First-principles data

Cu3BeTe4 (101) surface [I-42m] | r2SCAN+rVV10 | γ_surf: 0.56 J/m^2
Sc2PtAl (311) surface [Fm-3m] | r2SCAN | γ_surf: 1.31 J/m^2
ordered In0.2Al0.8N (20-1) surface [P2_1] | r2SCAN | γ_surf: 2.15 J/m^2
NiAl2SiO6 [R3], (20-25) surface | r2SCAN (remark: may be polar) | γ_surf: 1.77 J/m^2
SrMo5O8 (012) surface [P2_1/c] | r2SCAN (remark: may be polar) | γ_surf: 1.31 J/m^2
LaMn2Si2 (105) surface [I4/mmm] | r2SCAN | γ_surf: 1.38 J/m^2
MnGa4 (211) surface [Im-3m] | r2SCAN | γ_surf: 1.23 J/m^2
Ni2Pd3 (105) surface [P4/nmm] | PBEsol | γ_surf: 1.85 J/m^2
TiW7 (102) surface [P4/mmm] | r2SCAN | γ_surf: 3.67 J/m^2
Mn3TeO6 [R3], (11-23) surface | r2SCAN+U | γ_surf: 0.88 J/m^2
GdCuZn2Cr8S16 [R3m], (11-20) surface | r2SCAN | γ_surf: 0.89 J/m^2
K3Na2SiP3 (001) surface [Cmce] | r2SCAN | γ_surf: 0.20 J/m^2
NaRaP (10-11) surface [P6_3/mmc] | r2SCAN (remark: may be polar) | γ_surf: 0.62 J/m^2
Li2PtCu (331) surface [Fm-3m] | r2SCAN | γ_surf: 1.05 J/m^2
LiNbO3-type manganese metastannate (01-12) surface | r2SCAN (remark: may be polar) | γ_surf: 1.30 J/m^2
Ca2SnS4 (001) surface [I-42m] | r2SCAN+rVV10 | γ_surf: 0.29 J/m^2
RbEuS2 (0001) surface [R-3m] | r2SCAN | γ_surf: 0.49 J/m^2
LiTa3Ir3AlSn2 (051) surface [Imm2] | r2SCAN (remark: may be polar) | γ_surf: 2.22 J/m^2
V6InSn (021) surface [Pmma] | r2SCAN | γ_surf: 1.85 J/m^2
LaPtAl (0001) surface [P-6m2] | r2SCAN | γ_surf: 1.08 J/m^2
potassium yttrium pyrophosphate (001) surface [P2_1/c] | r2SCAN+rVV10 | γ_surf: 0.55 J/m^2
BeZnP2 (041) surface [Cmcm] | r2SCAN | γ_surf: 0.48 J/m^2
SrTh2H6 [P-3m1], (01-11) surface | r2SCAN | γ_surf: 0.83 J/m^2
V3CP [Pnma], (201) surface | r2SCAN | γ_surf: 2.08 J/m^2